## Mg4CoNi3Si4 (No. 6)
DFT (r2SCAN) results
theoretical energy band gap: 0.00 eV

## ordered RhIn0.5Al0.5 (No. 225)
DFT (r2SCAN) results
theoretical density: 9.67 g/cc
cohesive energy: 4.97 eV per atom
N(EF): 0.40 per eV per atom

## K2AuP (Cmcm)
hybrid DFT (HSE06) results
theoretical energy band gap: 1.49 eV

## La2Pt3Pb2Bi2 (No. 156)
r2SCAN+rVV10 results
formation energy: -0.79 eV per atom